Computed values

- the reaction H2* → 2 H* on Si-terminated CoSi2(111) precovered with 9.9 Cl per nm², 1.12 nm² cell: harmonic transition-state theory on r2SCAN+rVV10//rev-vdW-DF2 (remark: the same calculation in rev-vdW-DF2 missed its lab check on clean surfaces' barriers; the layer has a lower arrangement that the search missed; the barrier may be too high, as the path starts above the reactants' lowest state; the surface itself rearranges; counts from the reactant's rearranged layer; the top may be too high, as its layer is in a higher form than the reactant's; may include a further rebuilding of the surface; DFT didn't follow the whole path) log10 of the reactive sticking coefficient at 300 °C, neglecting site blocking by the layer -15.2
- ferroelectric Pca2_1 ZrO₂(001) film sandwiched between Mo(110) electrodes under short-circuit conditions, 8 cation planes thick, bcc Mo strained to fit the film, abrupt single-domain model, polarization counted from cubic fluorite, with 1/2 F added for each outermost cation at its top interface, at the bottom electrode: r2SCAN+rVV10 (remark: this method missed its lab check; includes any change in the interface's bonding) ferroelectric modulation of the electron barrier height (polarisation away from minus towards the electrode) 0.00 eV, effective interfacial screening length 0.000 Å
- Ni at the coincidence interface of Ru(0001) with TiN(001), one solute atom per 1.01 nm², matched at 16:11 surface cells, rotated by 4.3°, TiN strained by 3.1% and -0.2%: RPBE (remark: the same calculation in r2SCAN missed its lab check; an idealized interface, with no sites tried inside the TiN) free-surface minus interface segregation energy per solute atom (Rice-Wang, negative = embrittling), with the solute on the TiN fracture surface 2.52 eV
- amorphous InGaZnO4 of low density (5.24 g/cm³), Zn atom (with a share of the trapped electrons; neighbours O at 2.01, 2.02 and 2.03 Å; nearest metal Zn at 2.56 Å; 1.86 Å from the defect) at an O vacancy with one H 3.7 Å away (charge -1; as H on metal; the missing O was bonded to 1 In and 2 Zn; the metals nearest to the vacant site are In at 1.7 Å, Zn at 1.8 Å, Zn at 1.9 Å, Zn at 2.5 Å and Zn at 3.2 Å): r2SCAN meta-GGA (remark: such values missed their lab check; a learned potential made the glass; metals trap two of the electrons, and in HSE06 such forms are almost never as stable as charge +1) ⁶⁷Zn quadrupole coupling C_Q (eQV_zz/h) -10.7 MHz, quadrupolar asymmetry parameter ηQ 0.80
- B in the Cu (fcc) Σ7 (111) twist grain boundary, boundary loaded with 0.86 solute atoms per nm²: r2SCAN meta-GGA (remark: this method missed its lab check) E_seg at the most stable site (reference: most stable site in bulk Cu, negative = bound) -0.59 eV
- interstitial H beneath the Si-terminated C49-TiSi₂(021) surface, axes a < c < b, the most weakly bound atom of an adsorbed layer of 9.8 H atoms/nm² (8 per cell), with the others left on the surface, most stable site up to 2.37 Å deep: rev-vdW-DF2 (remark: the real surface would probably be partly covered by its own adatoms; metastable, as a structure with another adatom moved lies lower) H height above the topmost atoms of the clean surface -1.81 Å, distance between H and the closest Si atom 1.79 Å, distance between H and the closest Ti atom 1.86 Å, distance from the H atom to its nearest H neighbor 2.02 Å, distance from H to its nearest H neighbor in the adlayer 2.02 Å, H Bader charge -0.58 e
- the gas-phase dissociation B(CF3)2 → B(CF3) + CF3: CCSD(T)//ωB97X-D3(BJ) (remark: not checked against measurements) energy required to break the bond at T = 0 K 3.11 eV
- hydroxylated α-Al₂O₃(0001) with a bridging OH density of 15.3 nm⁻², band of the O-H stretch of OH bonded to two Al (2 modes per cell) at the reacting site after the step O-SiMe3* + ZnEt2 → O-ZnEt* + SiMe3Et (earlier: SiMe3(NMe2) binds at O-H and loses NMe2 as HNMe2), cell area 1.4 nm²: GGA-PBEsol (remark: another conformer than in r2SCAN+rVV10; the product may have lower forms) average bond length for the stretching mode 0.967 Å
- clean β-Si₃N₄(0001) surface, band of the N-C stretch of CH3 bonded to N (mixed with the C-C stretch of CH3 bonded to C; the lower in wavenumber of 2 such; one mode per cell) at the reacting site after the step Hf(NEtMe)4 → Hf(NEtMe)3* + NEtMe*, cell area 1.5 nm²: GGA-PBEsol (remark: such values missed their lab check in r2SCAN+rVV10; the product may have lower forms) harmonic vibrational wavenumber ν̃ 993 cm^-1
- interstitial Si near the interface of HfO2/SiO2 on Si(001), 2.2 Å into the amorphous SiO2 from interface 2, the first interface of SiO2 with HfO2, bonded to 4 O at charge +2, bonded to 2 O at charge 0: HISS (remark: one site in one model; a metastable level in HSE06; includes a wider rearrangement of the stack; the defect moves or rebonds away from this site; its depth differs with its charge; the same calculation in HSE06 missed its lab check) (+1/0) charge transition level above the Si VBM 0.68 eV
- gas-phase dissociative ionization e⁻ + AsH(NEt2)2 → AsH(NEt2) + NEt2⁺ (rearranged) + 2 e⁻: ωB97M-V//ωB97X-D3(BJ) (remark: not checked against measurements) thermodynamic threshold (T = 0 K) 7.31 eV
- rutile SnO₂(110) bearing terminal and bridging OH at 4.7 and 4.7 nm⁻² respectively, surface O atom (bonded to 2 Sn, and to In of the adsorbate; 0.7 Å below the adsorbate-free surface's top heavy atom) beside the adsorbed product of the step O-InMe2* + H2O → O-InMe(OH)* + CH4 (earlier: InMe3 binds at O-H and loses Me as CH4), adsorbed at an areal density of 0.78/nm²: PBEsol ΔSCF on r2SCAN+rVV10 geometries (remark: its lab check passed, but had no case like this; the product may have lower forms) O 1s BE (vs. E_vac of the adsorbate-free surface, one-point calibration to experiment) 536.12 eV, O 1s core-level shift with respect to the substrate line 0.18 eV